hexagonal La$_2$O$_3$ in No. 164, Y$_{La}$ defect, charge -1, spin 1/2, about Cs symmetry, nucleus: La with 7 O at 2.35 to 2.83 Å, 3.83 Å from the atom with the most spin, mean of 2 alike / HSE06 (remark: hardly checked against measurements for such a metal; the defect's images may have set the spin's place; the orbital term is left out, and may be large; the isotropic part lacks core polarization) / principal ¹³⁹La hyperfine value (smallest in size): -1.78 MHz / principal ¹³⁹La hyperfine value (middle in size): -12.2 MHz / principal ¹³⁹La hyperfine value (largest in size): -14.3 MHz
baddeleyite-type HfO$_2$, La$_{Hf}$–Zr$_{Hf}$ center, charge +1, spin 1, about C1 symmetry, nucleus: La with 7 O at 2.31 to 2.42 Å, part of the defect, 2.34 Å from the atom with the most spin / HSE06 (remark: the isotropic part lacks core polarization) / principal ¹³⁹La hyperfine value (smallest in size): 59.2 MHz / principal ¹³⁹La hyperfine value (middle in size): 97.5 MHz / principal ¹³⁹La hyperfine value (largest in size): 124 MHz
ZrSiO4 in I41/amd, La on Zr's site next to interstitial H, charge -1, spin 1/2, about C1 symmetry, nucleus: La with 8 O at 2.31 to 2.57 Å, part of the defect, 3.74 Å from the atom with the most spin / HSE06 (remark: hardly checked against measurements for such a metal; this charge is never the stable one; the isotropic part lacks core polarization) / principal ¹³⁹La hyperfine value (smallest in size): 0.00 MHz / principal ¹³⁹La hyperfine value (middle in size): -0.85 MHz / principal ¹³⁹La hyperfine value (largest in size): -1.01 MHz